Q: What does r²SCAN give for rhombohedral Y₂SI in R3̄m, no. 166?
A: The calculated band gap E_g is 0.00 eV.

Task: estimate the r2SCAN+rVV10 result for NaInSiO4 in Pnma.
Answer: volume per atom 11.9 Å^3/atom

Measurements on AgI (phase not stated) find an electron mass of 0.53 m_e (weighted average over directions).
Q: What does r2SCAN+D4 give for zincblende AgI?
A: The electron effective mass for density of states calculations is 0.21 m₀, the closest approach in energy of the next band to the lowest conduction band in the vicinity of the CBM is 4.32 eV, the lightest principal electron mass is 0.22 m₀, the m*_e along the heaviest axis is 0.22 m₀, the splitting between the lowest and next conduction bands at the conduction band minimum is 4.51 eV and the density of states effective mass of holes m_dh is 2.17 m₀.

Q: What does r²SCAN give for cubic PaB₆ in Pm3̄m, no. 221?
A: The volume per atom is 9.6 Å^3/atom.

Q: What does r2SCAN+rVV10 give for rhombohedral Ca₂PCl in R3̄m, no. 166?
A: The pressure coefficient of the mean refractive index is 21.09 10⁻³ per GPa, the max. stress optical coefficient (SOC) is 7.8 per TPa, the maximum M_2 (longitudinal acoustic mode) is 16.78 10⁻¹⁵ s³/kg and the Brillouin figure (n⁷p²/ρv)_max is 804.1 10⁻⁹ m² s/kg.

Task: estimate the full matrix elements in PBEsol, on HSE06's bands result for cubic CsRbAu₂ in Fm3̄m, no. 225 (carriers: electrons).
Answer: electron mobility μ_e (full matrix elements) 120 cm²/Vs

Q: What does r²SCAN give for tetragonal VPt₈ in I4/mmm, no. 139?
A: The volume per atom is 15.0 Å^3/atom.

Q: What does derived from perturbation theory for the dielectric response (r2SCAN) give for monoclinic ScTeCl in C2/m, no. 12?
A: The refractive index for light polarised along the slowest principal axis is 2.84 and the largest principal component of the Born dynamical charge on scandium is 4.74 e.